DFT results

a free-standing (111) film of 5 cation layers cut from polar orthorhombic (Pca21) Hf0.5Zr0.5O2, polar axis c, Hf and Zr in alternate planes, with 4 × (O added as a peroxide) on each face per 45 Å² cell
functional: r²SCAN+rVV10
remark: not checked against measurements
percent change in the distance between cation planes 2 and 3 with respect to the bulk (counting from the positively polarized surface): 0.7 %
percent change in the distance between cation planes 3 and 4 with respect to the bulk (counting from the positively polarized surface): 1.3 %
percent change in the distance between cation planes 4 and 5 with respect to the bulk (counting from the positively polarized surface): 5.1 %